Computed values

Calculations on MoNb2CN2 (space group P-6m2) with GGA-PBEsol yield a cell volume per atom of 10.6 A^3/atom.